{"formula": "amorphous InGaZnO₄ with a surface OH density of 6.9 nm⁻²", "case": "surface Ga atom (bonded to 4 O, and to N of the adsorbate; 0.7 Å below the adsorbate-free surface's top heavy atom) beside intact adsorbed HfCp(NMe2)3, adsorbate coverage of 0.86 per nm²", "xc": "PBEsol ΔSCF on r2SCAN+rVV10 geometries", "remark": "its lab check passed, but had no case like this; one small patch, and a learned potential made the glass; the surface is metastable, as it has a lower form", "gallium 2p3/2 core-electron binding energy shift (ΔCEBE) from the same level in the substrate [eV]": 0.06}